Simulation summary

According to r²SCAN, a Pb_{Bi} center in Bi2 O6 U1 in No. 164 (1 in every 8 substituted) (remark: doubtful: it includes the strain energy of another functional's geometry) has a substitution energy E_sub of 1.06 eV.
At the r²SCAN level, a Pb_{Ge} center in stannite Cu2ZnGeS4 in No. 121 (1 in every 4 substituted) shows a substitution energy E_sub of 0.96 eV.
According to SevenNet-0 (machine-learned potential), a Ba_{Sr} center (site 2 of 2) in Al3 Sr2 Zn1 in No. 8 (1 in every 8 substituted) has a substitution energy E_sub of 0.11 eV.
At the r²SCAN level, a Pb_{Sn} center in Ag1 Sn2 in No. 139 (1 in every 18 substituted) shows a substitution energy E_sub of -0.20 eV.
At the HSE06 level, Hg substituting for Au (next to 2 In, 4 Mg and 3 Y) in Mg2Y3Au3In in Cm (1 in 9) shows a substitution energy E_sub of 0.71 eV.
According to r²SCAN, Ag substituting for Ru (14-fold site) in Ru6GeSi5 in Pmmm (1 in 12) has a substitution energy E_sub of 3.73 eV.
At the LDA level, a Zn_{Mg} center in C1 Mg1 Sc2 Sn1 in No. 10 (1 in every 6 substituted) (remark: doubtful: it includes the strain energy of another functional's geometry) shows a substitution energy E_sub of 0.35 eV.
According to TM, Se substituting for C (site 2 of 2) in Hf8C3N2 in C2/m (1 in 6) (remark: doubtful: it includes the strain energy of another functional's geometry) has a substitution energy E_sub of 2.79 eV.
At the PET-OMat-S (machine-learned potential) level, Al substituting for Hg in CdHgSTe in I212121 (1 in 8) shows a substitution energy E_sub of -1.19 eV.
At the PET-OMat-S (machine-learned potential) level, a Si_{Ga} center in Bi1 Ga2 Sr5 in No. 69 (1 in every 8 substituted) shows a substitution energy E_sub of -0.28 eV.
At the SOGGA level, a Ni_{Pt} center (site 1 of 3) in As1 Ga3 Pt4 Sr2 in No. 21 (1 in every 12 substituted) (remark: doubtful: it includes the strain energy of another functional's geometry) shows a substitution energy E_sub of 1.02 eV.
According to r²SCAN, a Ni_{Zr} center in B2 Zr1 in No. 164 (1 in every 18 substituted) has a substitution energy E_sub of 4.86 eV.
At the PBEsol level, a Se_{Ge} center (6-fold site) in monoclinic CaGe2O5 (1 in every 8 substituted) shows a substitution energy E_sub of 4.09 eV.
According to AM05, a Mg_{Nb} center in cubic Laves phase NbCo2 (1 in every 8 substituted) (remark: doubtful: it includes the strain energy of another functional's geometry) has a substitution energy E_sub of 1.62 eV.
At the PBEsol level, a Pd_{Pt} center (next to 2 Co, 4 Fe, 2 Ni and 4 Pt) in Co2 Fe4 Ni5 Pt5 in No. 38 (1 in every 10 substituted) shows a substitution energy E_sub of 0.22 eV.
According to r²SCAN, a Sb_{P} center (next to 4 In) in As1 Ga1 In1 P1 in No. 115 (1 in every 8 substituted) has a substitution energy E_sub of 0.77 eV.
According to LDA, Sb substituting for Sn in Zr5Sn3Si in P63/mcm (1 in 12) (remark: doubtful: it includes the strain energy of another functional's geometry) has a substitution energy E_sub of -0.54 eV.
At the HSE06 level, a Ta_{Nb} center (6-fold site) in Al1 Lu1 Nb2 O8 in No. 1 (1 in every 6 substituted) shows a substitution energy E_sub of -0.63 eV.
At the SOGGA11 level, a Bi_{Mo} center in Mg2 Mo3 O8 in No. 186 (1 in every 6 substituted) (remark: doubtful: it includes the strain energy of another functional's geometry) shows a substitution energy E_sub of 5.19 eV.
According to HSE06, a Ga_{In} center in In2 P2 Ra1 in No. 194 (1 in every 12 substituted) (remark: doubtful: it includes the strain energy of another functional's geometry) has a substitution energy E_sub of 0.13 eV.
According to PET-OMAD-S (machine-learned potential), a C_{Ge} center (next to 3 Si and 1 Sn) in Ge2 Si5 Sn1 in No. 6 (1 in every 8 substituted) has a substitution energy E_sub of 1.28 eV.
According to r²SCAN, a Cu_{As} center in Ag3 As1 O4 in No. 218 (1 in every 4 substituted) (remark: doubtful) has a substitution energy E_sub of 5.47 eV.
According to SevenNet-l3i5 (machine-learned potential), an In_{Nb} center in Heusler NbCo2Al (1 in every 8 substituted) has a substitution energy E_sub of 0.91 eV.
According to PBEsol+D3(BJ), a Sn_{N} center in Ag3 N1 O3 Se1 in No. 161 (1 in every 4 substituted) (remark: doubtful: it includes the strain energy of another functional's geometry) has a substitution energy E_sub of -0.43 eV.
According to PET-OMat-S (machine-learned potential), an Au_{Ga} center in Ga2 S2 Te1 in No. 109 (1 in every 12 substituted) has a substitution energy E_sub of 2.54 eV.
According to HSE06, an Au_{Ni} center in Ge1 Ni2 Pd2 Si1 in No. 99 (1 in every 8 substituted) has a substitution energy E_sub of 1.95 eV.
According to HSE06, Te substituting for In in In2Si2O7 in Fd-3m (1 in 8) (remark: doubtful: it includes the strain energy of another functional's geometry) has a substitution energy E_sub of 5.59 eV.
At the LDA level, a Ga_{Si} center (site 2 of 3) in C1 Ge6 Si7 in No. 146 (1 in every 14 substituted) (remark: doubtful: it includes the strain energy of another functional's geometry) shows a substitution energy E_sub of 0.34 eV.
According to r2SCAN+SOC, a Pt_{V} center in A15 V3Pd (1 in every 24 substituted) has a substitution energy E_sub of -0.94 eV.
At the r2SCAN+rVV10 level, a Pd_{Ga} center in 2H-GaAs (1 in every 18 substituted) (remark: doubtful: it includes the strain energy of another functional's geometry) shows a substitution energy E_sub of 1.95 eV.
According to HSE06, an In_{Sb} center (site 1 of 2) in Bi1 Ca8 Sb5 in No. 82 (1 in every 10 substituted) (remark: doubtful: it includes the strain energy of another functional's geometry) has a substitution energy E_sub of 0.57 eV.
According to PBEsol, Ge substituting for P (site 1 of 2) in MgSb2P2O10 in P1 (1 in 6) has a substitution energy E_sub of 3.23 eV.